Computed values

formula & symmetry & method & result \\
\hline
tetragonal LiCoGa5 & P4/mmm & DFT-r2SCAN & bulk elastic modulus 82 GPa \\
forsterite (Mg2SiO4) & Pnma & G0W0@r²SCAN, before the exciton & theoretical G0W0 band gap without excitonic effects 8.40 eV \\